Computed values

1. Mo self-diffusion along the Σ19 (116)[1-10] symmetric tilt grain boundary in bcc Mo: PBEsol (remark: the same calculation in r2SCAN missed its lab check) vacancy formation energy E_v^f (Mo) 0.99 eV, energy of formation of a Mo self-interstitial 0.32 eV